Within r2SCAN, Al-terminated D513 Pd2Al3(0001) with a flat, clean surface (cut with its top layer 1.02 Å above the next (Pd) layer, primitive surface cell) (remark: not checked against measurements) is found to have a proportion of electrons scattered into another band on reflection of 0.12.
CsCl-type IrAl(110) with an ordered adlayer of one H atom per primitive surface cell (primitive surface cell) was studied in r2SCAN (remark: not checked against measurements; the layer's order was imposed; the layer has no moiré or disorder to scatter from), where its proportion of electrons scattered into another band on reflection equals 0.01.
Within r2SCAN, fcc Cu(221) with a flat, clean surface (primitive surface cell) (remark: not checked against measurements) is found to have a proportion of electrons scattered into another band on reflection of 0.00.
Within r2SCAN, fluorite AuAl2(110) with a flat, clean surface (primitive surface cell) (remark: not checked against measurements; the bare face reconstructs in a wider cell) is found to have a proportion of electrons scattered into another band on reflection of 0.12.
Within r2SCAN, D513 Ni2Al3(11-20) with a flat, clean surface (primitive surface cell) (remark: not checked against measurements) is found to have a proportion of electrons scattered into another band on reflection of 0.14.
Within r2SCAN, clean NiAl(110) surface (CsCl-type structure) (primitive surface cell) (remark: not checked against measurements) is found to have a proportion of electrons scattered into another band on reflection of 0.04.
Si-terminated C54 TiSi2(011) with a flat, clean surface (cut with its top layer 1.04 Å above the next (Si) layer, primitive surface cell, with a the shortest axis and c the longest) was studied in r2SCAN (remark: not checked against measurements), where its proportion of electrons scattered into another band on reflection equals 0.42.
Within r2SCAN, clean and atomically smooth fcc Rh(221) surface (primitive surface cell) (remark: not checked against measurements) is found to have a proportion of electrons scattered into another band on reflection of 0.41.
C40 NbSi2(0001) with a flat, clean surface (primitive surface cell) was studied in r2SCAN (remark: not checked against measurements), where its proportion of electrons scattered into another band on reflection equals 0.10.
Within r2SCAN, Al/Sc-terminated L12 Al3Sc(110) with a flat, clean surface (primitive surface cell) (remark: not checked against measurements) is found to have a proportion of electrons scattered into another band on reflection of 0.15.
Within r2SCAN, CrB-type ZrSi(001) with a flat, clean surface (primitive surface cell) (remark: not checked against measurements) is found to have a proportion of electrons scattered into another band on reflection of 0.13.
RuAl(210)-Al (CsCl prototype), flat clean surface (primitive surface cell) was studied in r2SCAN (remark: not checked against measurements), where its proportion of electrons scattered into another band on reflection equals 0.30.
Within r2SCAN, CsCl-type RhAl(110) with an ordered adlayer of one H atom per primitive surface cell (primitive surface cell) (remark: not checked against measurements; the layer's order was imposed; the layer has no moiré or disorder to scatter from) is found to have a proportion of electrons scattered into another band on reflection of 0.02.
Within r2SCAN, Si-terminated MnP-type RhSi(001) with a flat, clean surface (cut with its top layer 0.73 Å above the next (Si) layer, primitive surface cell) (remark: not checked against measurements) is found to have a proportion of electrons scattered into another band on reflection of 0.06.
NiSi(011)-Si (MnP prototype), flat clean surface (cut with its top layer 0.78 Å above the next (Ni) layer, primitive surface cell) was studied in r2SCAN (remark: not checked against measurements), where its proportion of electrons scattered into another band on reflection equals 0.53.
D513 Cu2Al3(11-20) with a flat, clean surface (primitive surface cell) was studied in r2SCAN (remark: not checked against measurements), where its proportion of electrons scattered into another band on reflection equals 0.06.
Mo-terminated A15 Mo3Si(100) with a flat, clean surface (primitive surface cell) was studied in r2SCAN (remark: not checked against measurements), where its proportion of electrons scattered into another band on reflection equals 0.29.
Si/Ti-terminated FeB-type TiSi(001) with a flat, clean surface (cut with its top layer 1.13 Å above the next (Si/Ti) layer, primitive surface cell) was studied in r2SCAN (remark: not checked against measurements), where its proportion of electrons scattered into another band on reflection equals 0.07.
Al-terminated C15 Al2Y(111) with a flat, clean surface (cut with its top layer 1.70 Å above the next (Y) layer, primitive surface cell) was studied in r2SCAN (remark: not checked against measurements), where its proportion of electrons scattered into another band on reflection equals 0.15.
Within r2SCAN, Pd2Si(10-10)-Pd (Fe2P prototype), flat clean surface (cut with its top layer 0.34 Å above the next (Si) layer, primitive surface cell) (remark: not checked against measurements) is found to have a proportion of electrons scattered into another band on reflection of 0.30.
OsSi(100)-Si (CsCl prototype), flat clean surface (primitive surface cell) was studied in r2SCAN (remark: not checked against measurements), where its proportion of electrons scattered into another band on reflection equals 0.05.
Nb-terminated A15 Nb3Al(110) with a flat, clean surface (cut with its top layer 0.92 Å above the next (Al) layer, primitive surface cell) was studied in r2SCAN (remark: not checked against measurements), where its proportion of electrons scattered into another band on reflection equals 0.46.
Within r2SCAN, P-3m1 Pt2Al3(01-12) with a flat, clean surface (primitive surface cell) (remark: not checked against measurements) is found to have a proportion of electrons scattered into another band on reflection of 0.44.
C11b MoSi2(100) with a flat, clean surface (primitive surface cell) was studied in r2SCAN (remark: not checked against measurements), where its proportion of electrons scattered into another band on reflection equals 0.01.
Al-terminated θ-CuAl2(001) with a flat, clean surface (primitive surface cell) was studied in r2SCAN (remark: not checked against measurements), where its proportion of electrons scattered into another band on reflection equals 0.11.
Within r2SCAN, Al-terminated B32 LiAl(111) with a flat, clean surface (cut with its top layer 0.92 Å above the next (Li) layer, primitive surface cell) (remark: not checked against measurements) is found to have a proportion of electrons scattered into another band on reflection of 0.08.
Within r2SCAN, clean and atomically smooth fcc Ir(221) surface (primitive surface cell) (remark: not checked against measurements) is found to have a proportion of electrons scattered into another band on reflection of 0.41.
Si-terminated fluorite NiSi2(111) with an ordered adlayer of one O atom per primitive surface cell (cut with its top layer 0.78 Å above the next (Ni) layer, primitive surface cell) was studied in r2SCAN (remark: not checked against measurements; the layer's order was imposed; the layer has no moiré or disorder to scatter from), where its proportion of electrons scattered into another band on reflection equals 0.20.
Within r2SCAN, LuSi(010)-Lu (CrB prototype), flat clean surface (cut with its top layer 0.63 Å above the next (Si) layer, primitive surface cell) (remark: not checked against measurements) is found to have a proportion of electrons scattered into another band on reflection of 0.13.
Al-terminated D022 Al3Nb(001) with a flat, clean surface (primitive surface cell) was studied in r2SCAN (remark: not checked against measurements), where its proportion of electrons scattered into another band on reflection equals 0.02.
Al/Cu-terminated Pmmn Cu3Al(010) with a flat, clean surface (primitive surface cell, with the a axis shorter than b) was studied in r2SCAN (remark: not checked against measurements), where its proportion of electrons scattered into another band on reflection equals 0.11.